## LiBiI4 in Imma
GGA-PBE results
a-axis lattice constant: 8.724 angstrom
lattice parameter b: 8.964 angstrom
unit cell dimension c: 12.55 angstrom
crystal density: 4.895 g/cm3
average distance from each atom to its closest neighbor: 3.061 angstrom
shortest interatomic contact: 3.000 angstrom

## orthorhombic Al6 Nb1 W1 in Cmmm, No. 65, neutral Al vacancy (V(Al)) (site 3 of 3), supercell size: 32 atoms, reference: pure elements
DFT-LDA results
remark: doubtful: it includes the strain energy of another functional's geometry
formation energy: 0.91 eV